Compound	Case	Functional	Result
ferroelectric lithium metatantalate	calcium on the lithium site (Ca_Li)	r2SCAN	net atomic charge of Ca from Bader analysis, defect charge state +1 1.57 e
cubic boron monoarsenide	calcium on the boron site (Ca_B)	r2SCAN	net atomic charge of Ca from Bader analysis, defect charge state +1 1.24 e; net atomic charge of Ca from Bader analysis, defect charge state 0 1.24 e; net atomic charge of Ca from Bader analysis, defect charge state -1 1.24 e